First-principles data

formula & space group & functional & speed of sound (shear waves, polycrystal) [km/s] & Debye temperature (elastic) [K] \\
\hline
MgZnSe2 & Aem2 & PET-MAD-S 1.6 (machine-learned potential) & 2.328 & 267.1 \\